DFT results

- Ba4AsCl5 in Immm: r²SCAN+rVV10 shifted to the HSE06 gap theoretical absorption edge offset above E_g 0.00 eV, direct optical absorption onset E_onset at 10 μm⁻¹ 3.10 eV, absorption coefficient at 589 nm from direct transitions 0.00 per μm, η_max of an ideal 0.5 μm thick solar cell (direct transitions only) 17.2 %
- ScIn3S6 in R3: r²SCAN shifted to the HSE06 gap theoretical absorption edge offset above E_g 0.16 eV, direct optical absorption onset E_onset at 10 μm⁻¹ 2.88 eV, absorption coefficient at 589 nm from direct transitions 0.00 per μm, η_max of an ideal 0.5 μm thick solar cell (direct transitions only) 11.9 %
- CaLiS4U in Imma, #74: r²SCAN+rVV10 shifted to the HSE06 gap theoretical absorption edge offset above E_g 0.60 eV, direct optical absorption onset E_onset at 10 μm⁻¹ 3.41 eV, absorption coefficient at 589 nm from direct transitions 0.00 per μm, η_max of an ideal 0.5 μm thick solar cell (direct transitions only) 4.6 %
- Ag3BS3 in C2/c, #15: r²SCAN shifted to the HSE06 gap theoretical absorption edge offset above E_g 0.51 eV, direct optical absorption onset E_onset at 10 μm⁻¹ 3.08 eV, absorption coefficient at 589 nm from direct transitions 0.00 per μm, η_max of an ideal 0.5 μm thick solar cell (direct transitions only) 8.4 %